formula	system	method	remark	result
(V_N + O) near the interface of polar-oriented GaN with overlying Si3N4	a-Si3N4/GaN(0001) Ga-face, interface 1, 1.2 Å into the a-Si3N4	HISS	one site in one model; not checked against measurements	binding energy of O relative to a free O atom (positive if bound), charge state +1 before and after binding 9.07 eV; energy cost of removing the bound O as a free atom with the Fermi energy at the valence band edge E_v of GaN 6.56 eV; O binding energy relative to the gas-phase atom (positive when bound, E_F midway between the VBM and CBM of GaN) 9.07 eV; oxygen binding energy referenced to the isolated atom in the n-type limit (Fermi energy at the CBM of GaN, positive if favorable) 7.47 eV
an N vacancy with added O near the interface of Al2SiO5 on GaN(0001)	1.5 Å into the GaN from interface 1, the Ga face, (0001), of GaN against Al2SiO5	HSE06	one site in one model; the defect moves or rebonds away from this site; not checked against measurements	binding energy of O relative to a free O atom (positive if bound), charge state +1 before and after binding 7.25 eV